Mg2GeO4 (space group Fddd)
functional: DFT (PBEsol)
electron effective mass: 0.33 mₑ

monoclinic BaZn2Al2Ga3 (space group Cm, monoclinic)
functional: PET-MAD-S 1.6 (machine-learned potential)
Hill-averaged shear modulus G_H: 29.36 GPa
modulus of elasticity (Hill average): 75.07 GPa
highest Γ-point phonon frequency of the simulation cell: 331.4 cm-1
alloy formation enthalpy from the Immm parent compounds BaZn2Al5 and BaZn2Ga5: -6.407 meV atom⁻¹
Poisson's ratio (Voigt–Reuss–Hill average): 0.278
isotropic aggregate V_P: 4.160 km/s

WIrCo2 (space group Cmcm), (010) surface, 8.9 Å film
functional: HSE06 hybrid DFT
remark: doubtful
WF: 5.01 eV

Ge3N4 (space group P31c)
functional: HSE06 hybrid DFT
formation energy: -0.09 eV per atom
observed: Ge3N4 (phase not stated): formation enthalpy -15.1 kcal/mol (298 K)

monoclinic VSn2PtS8 (space group Cm, monoclinic)
functional: r2SCAN meta-GGA
calculated band-gap energy: 0.00 eV

monoclinic Nb4Pd9Pt3 (space group Cm, monoclinic)
functional: BEEF-vdW
volume per atom: 15.9 Å3/atom

tetragonal Ti2Ta2Co (space group I4/mmm, tetragonal)
functional: PBEsol+DMFT
largest local d moment surviving at long times in the paramagnet: 0.274 μB
maximum equal-time d-shell moment: 1.625 μB

LiMgFeO3 (space group C2), Mn substituting for Fe, 1 in 8
functional: r²SCAN+rVV10
total magnetic moment per cell: 1 μB
largest single-site spin moment (m_max): 3.992 μB

trigonal SrMgCu2Si2 (space group P-3m1, trigonal)
functional: DFT-LDA
density of states N(E) averaged over approximately E_F ± 0.4 eV: 0.387 states/eV per atom

orthorhombic HfVZrCrN4 (space group Pmm2, orthorhombic)
functional: r2SCAN meta-GGA
formation energy: -1.46 eV per atom

TaWN2 (space group Cmc21), (110) surface, 8.1 Å film
functional: DFT (PBEsol)
WF: 3.91 eV

orthorhombic Ba2F5 (space group Ibam, orthorhombic), point defect S_F (site 2 of 3), 1-in-20 replacement
functional: DFT (PBEsol)
remark: doubtful: the average over energy may be far from the value at the Fermi level itself, and can even change the other way
density of states N(E) averaged over approximately E_F ± 0.4 eV: 0.117 states/eV per atom

triclinic Nb2W2S7Te (space group P1, triclinic), neutral point defect Va_Nb (4-fold site), 24-atom simulation cell, with respect to the elemental phases
functional: r²SCAN+SOC
remark: doubtful: it includes the strain energy of another functional's geometry
formation enthalpy: 4.51 eV

HfPtS2Se2 (space group P3m1), neutral S-on-Se antisite (next to 3 Pt), 24-atom cell
functional: DFT-LDA
calculated largest E_g near the Fermi energy: 0.366 eV
calculated energy separation between the highest filled and lowest empty states: 0.366 eV

rhombohedral InFe3Ir4O14 (space group R-3m, rhombohedral)
functional: PET-OMat-S (machine-learned potential)
remark: not the ground state
volume per atom: 11.0 Å3/atom

monoclinic Fe5Co4Ge (space group C2/m, monoclinic), (100) face, film thickness 17.2 Å
functional: DFT (PBEsol)
density of states N(E) averaged over approximately E_F ± 0.2 eV: 0.705 states/eV per atom
degree of spin polarisation around E_F: -33.77 %
largest single-site spin moment (m_max): 2.914 μB